DFT results

compound	space group	case	experiment	method	result
MnSe	Cmc21, orthorhombic	+2% [010] uniaxial strain	unstrained MnSe (cubic, Fm-3m): density 5.45 g/cm³ (298 K)	PBEsol	lattice parameter along the a axis 4.027 Å; lattice constant b 6.958 Å; c-axis length 6.632 Å; ρ 4.786 g cm⁻³; mean nearest-neighbor separation 2.465 Å; shortest center-to-vertex distance in the Se coordination polyhedron 2.465 Å
Ca2GaSb	Amm2, orthorhombic	-	-	PBEsol	lattice parameter along the a axis 4.187 Å; lattice constant b 4.577 Å; c-axis length 11.27 Å; ρ 4.178 g cm⁻³; mean nearest-neighbor separation 2.954 Å